Q: What does r2SCAN with HSE06 band edges + a hydrogenic model with r2SCAN's band mass give for the point defect K_Ge in zinc-blende Ge0.5Si0.5 [F-43m, No. 216] (at the chemical-potential limit giving the lowest formation energy, Δμ(K) = -0.58 eV, Δμ(Ge) = 0 eV (elemental references)) (remark: not converged with the cell's size; not checked against measurements)?
A: The formation energy in the 0 charge state with the Fermi level at the valence band maximum is 5.85 eV.

Q: What does r2SCAN+rVV10 with HSE06 band edges give for Ce on W's site in 2H-WS2 [P63/mmc] (in the growth that favours it most, with chemical potentials relative to the elements of -6.04 eV for Ce and -2.54 eV for W) (remark: not checked against measurements)?
A: The formation energy in the -1 charge state with the Fermi level at the valence band maximum is 4.67 eV, the formation energy in the -2 charge state with the Fermi level at the valence band maximum is 5.48 eV and the formation energy for EF in the middle of the band gap is 3.88 eV.

Q: What does r2SCAN with HSE06 band edges give for Ni on Ti's site in rutile TiO2 [P42/mnm] (in the growth that favours it most, with chemical potentials relative to the elements of -1.42 eV for Ni and -7.76 eV for Ti) (remark: not checked against measurements)?
A: The formation energy in the 0 charge state with the Fermi level at the valence band maximum is 1.71 eV, the formation energy in the -1 charge state with the Fermi level at the valence band maximum is 2.72 eV, the formation energy in the -2 charge state with the Fermi level at the valence band maximum is 3.98 eV and the formation energy for EF in the middle of the band gap is 0.61 eV.

Q: What does r2SCAN+rVV10 with HSE06 band edges + a hydrogenic model with r2SCAN's band mass give for Hf on Ge's site in alpha-GeTe [R3m] (in the growth that favours it most, with chemical potentials relative to the elements of -2.86 eV for Hf and 0 eV for Ge) (remark: not checked against measurements)?
A: The formation energy in the +1 charge state with the Fermi level at the valence band maximum is 1.86 eV and the formation energy in the 0 charge state with the Fermi level at the valence band maximum is 2.58 eV.

Task: estimate the r2SCAN with HSE06 band edges result for the point defect Ni_i in elemental silicon (Si) (under the most favourable growth conditions for the dopant, Δμ_Ni = -1.05 eV relative to the elemental phase) (remark: a lower state may be missing; the defect may not keep this charge in a larger cell).
Answer: formation energy in the +3 charge state with the Fermi level at the valence band maximum 2.80 eV, formation energy in the +2 charge state with the Fermi level at the valence band maximum 2.08 eV, formation energy in the +1 charge state with the Fermi level at the valence band maximum 1.87 eV and formation energy in the -1 charge state with the Fermi level at the valence band maximum 3.34 eV

Q: What does r2SCAN with HSE06 band edges give for the point defect Ti_Si in α-trisilicon tetranitride (substituting at Wyckoff site 6c with 4 N around it at a mean 1.74 Å, best-case growth environment for doping, Ti at -2.87 eV and Si at -1.6 eV versus their elemental reservoirs) (remark: not checked against measurements)?
A: The formation energy in the 0 charge state with the Fermi level at the valence band maximum is 1.24 eV, the formation energy in the -1 charge state with the Fermi level at the valence band maximum is 5.42 eV, the formation energy in the -2 charge state with the Fermi level at the valence band maximum is 11.05 eV and the formation energy for EF in the middle of the band gap is 1.24 eV.

Task: estimate the r2SCAN with HSE06 band edges result for interstitial Mn in GeSi3 [P-4m2] (an ordered alloy, in the growth that favours it most, with chemical potentials relative to the elements of -0.83 eV for Mn) (remark: a lower state may be missing; not converged with the cell's size; not checked against measurements).
Answer: formation energy in the -1 charge state with the Fermi level at the valence band maximum 3.71 eV

Q: What does r2SCAN with HSE06 band edges give for the point defect Ni_i in calcium difluoride (CaF2) [Fm-3m, No. 225] (under the most favourable growth conditions for the dopant, Δμ_Ni = 0 eV relative to the elemental phase) (remark: a lower state may be missing; an unsure finite-size correction; not checked against measurements)?
A: The formation energy in the +3 charge state with the Fermi level at the valence band maximum is -6.68 eV and the formation energy in the +2 charge state with the Fermi level at the valence band maximum is -5.99 eV.

Task: estimate the r2SCAN with HSE06 band edges result for Si on Ge's site in alpha-quartz GeO2 [P3121] (in the growth that favours it most, with chemical potentials relative to the elements of -3.78 eV for Si and 0 eV for Ge) (remark: not checked against measurements).
Answer: formation energy in the 0 charge state with the Fermi level at the valence band maximum 0.09 eV and formation energy for EF in the middle of the band gap 0.09 eV

Task: estimate the r2SCAN with HSE06 band edges result for the point defect Li_i in IGZO (ZnInGaO4) [R3m, No. 160] (under the most favourable growth conditions for the dopant, Δμ_Li = -1.93 eV relative to the elemental phase) (remark: a lower state may be missing; not checked against measurements).
Answer: formation energy in the +1 charge state with the Fermi level at the valence band maximum -1.73 eV and formation energy for EF in the middle of the band gap -0.21 eV

Q: What does r2SCAN+rVV10 with HSE06 band edges give for Br on Se's site in 2H-MoSe2 [P63/mmc] (in the growth that favours it most, with chemical potentials relative to the elements of -1.09 eV for Br and -1.06 eV for Se) (remark: not checked against measurements)?
A: The formation energy in the +1 charge state with the Fermi level at the valence band maximum is 0.37 eV, the formation energy in the 0 charge state with the Fermi level at the valence band maximum is 1.42 eV, the formation energy in the -1 charge state with the Fermi level at the valence band maximum is 2.74 eV and the formation energy for EF in the middle of the band gap is 1.07 eV.

Q: What does HSE06 give for the point defect As_i in rutile stannic oxide [P4_2/mnm, No. 136] (chemical potentials referenced to the elemental phases) (remark: a lower state may be missing; an unsure finite-size correction; not checked against measurements)?
A: The formation energy in the +5 charge state with the Fermi level at the valence band maximum is -5.65 eV.

Q: What does HSE06 give for interstitial Cl in α-Ga2O3 [R-3c] (with the pure elements as reservoirs) (remark: a lower state may be missing; the guest may have taken a host atom's site; not checked against measurements)?
A: The formation energy in the -1 charge state with the Fermi level at the valence band maximum is 10.24 eV.

Q: What does r2SCAN with HSE06 band edges give for the point defect Ag_Si in low quartz (silicon dioxide) (at the chemical-potential limit giving the lowest formation energy, Δμ(Ag) = 0 eV, Δμ(Si) = -6.86 eV (elemental references)) (remark: not converged with the cell's size; an unsure finite-size correction; not checked against measurements)?
A: The formation energy in the +3 charge state with the Fermi level at the valence band maximum is 3.87 eV, the formation energy in the -2 charge state with the Fermi level at the valence band maximum is 13.49 eV and the formation energy in the -3 charge state with the Fermi level at the valence band maximum is 20.15 eV.

Task: estimate the r2SCAN with HSE06 band edges + a polaron self-interaction correction result for the point defect Na_In in ordered In0.125Al0.875N [Cm, No. 8] (ordered alloy, Na and In chemical potentials of -0.84 and 0 eV, respectively, referenced to the pure elements) (remark: not checked against measurements).
Answer: formation energy in the -1 charge state with the Fermi level at the valence band maximum 6.05 eV and formation energy for EF in the middle of the band gap 3.79 eV

Q: What does r2SCAN with HSE06 band edges give for the point defect La_C in cubic diamond (carbon) (at the chemical-potential limit giving the lowest formation energy, Δμ(La) = -1.17 eV, Δμ(C) = 0.12 eV (elemental references)) (remark: not converged with the cell's size; an unsure finite-size correction; not checked against measurements)?
A: The formation energy in the +2 charge state with the Fermi level at the valence band maximum is 19.53 eV.

Q: What does r2SCAN+rVV10 with HSE06 band edges give for Zn on Ge's site in cristobalite-like GeSe2 [I-42d] (in the growth that favours it most, with chemical potentials relative to the elements of -1.66 eV for Zn and -0.9 eV for Ge) (remark: not checked against measurements)?
A: The formation energy in the 0 charge state with the Fermi level at the valence band maximum is 1.54 eV, the formation energy in the -2 charge state with the Fermi level at the valence band maximum is 3.46 eV and the formation energy for EF in the middle of the band gap is 1.08 eV.

Q: What does r2SCAN+rVV10 with HSE06 band edges give for the point defect Ga_Sb in orthorhombic antimony(III) selenide [Pnma, No. 62] (substituting at Wyckoff site 4c with 5 Se around it at a mean 2.84 Å, best-case growth environment for doping, Ga at -1.02 eV and Sb at 0 eV versus their elemental reservoirs) (remark: not checked against measurements)?
A: The formation energy in the 0 charge state with the Fermi level at the valence band maximum is 0.73 eV and the formation energy for EF in the middle of the band gap is 0.73 eV.

Task: estimate the r2SCAN with HSE06 band edges result for the point defect As_B in zinc-blende boron monophosphide (at the chemical-potential limit giving the lowest formation energy, Δμ(As) = 0 eV, Δμ(B) = -0.96 eV (elemental references)) (remark: not converged with the cell's size; not checked against measurements).
Answer: formation energy in the +2 charge state with the Fermi level at the valence band maximum 1.48 eV, formation energy in the +1 charge state with the Fermi level at the valence band maximum 2.45 eV, formation energy in the 0 charge state with the Fermi level at the valence band maximum 3.93 eV and formation energy for EF in the middle of the band gap 3.43 eV

Task: estimate the r2SCAN with HSE06 band edges result for Zn on Ga's site in wurtzite GaN [P63mc] (in the growth that favours it most, with chemical potentials relative to the elements of 0 eV for Zn and -0.27 eV for Ga) (remark: not checked against measurements).
Answer: formation energy in the -1 charge state with the Fermi level at the valence band maximum 3.14 eV and formation energy for EF in the middle of the band gap 1.53 eV

Q: What does r2SCAN with HSE06 band edges give for the point defect B_i in zinc(II) oxide (ZnO) (under the most favourable growth conditions for the dopant, Δμ_B = -1.73 eV relative to the elemental phase) (remark: a lower state may be missing; an unsure finite-size correction; not checked against measurements)?
A: The formation energy in the +3 charge state with the Fermi level at the valence band maximum is -3.19 eV and the formation energy for EF in the middle of the band gap is 0.62 eV.

Task: estimate the HSE06 result for the point defect Ga_C in 3C-carborundum (chemical potentials referenced to the elemental phases) (remark: not checked against measurements).
Answer: formation energy in the -1 charge state with the Fermi level at the valence band maximum 8.30 eV

Task: estimate the r2SCAN with HSE06 band edges result for the point defect Fe_i in tetraboron carbide (B4C) [Cm, No. 8] (under the most favourable growth conditions for the dopant, Δμ_Fe = -0.38 eV relative to the elemental phase) (remark: a lower state may be missing; the defect may not keep this charge in a larger cell; an unsure finite-size correction; not checked against measurements).
Answer: formation energy in the +3 charge state with the Fermi level at the valence band maximum 2.49 eV

Q: What does HSE06 give for the point defect Mo_i in trigonal LN (chemical potentials referenced to the elemental phases) (remark: a lower state may be missing; the guest may have taken a host atom's site; a hybrid suits this metal reservoir poorly; not checked against measurements)?
A: The formation energy in the +5 charge state with the Fermi level at the valence band maximum is -15.31 eV, the formation energy in the +4 charge state with the Fermi level at the valence band maximum is -12.54 eV and the formation energy in the +3 charge state with the Fermi level at the valence band maximum is -9.38 eV.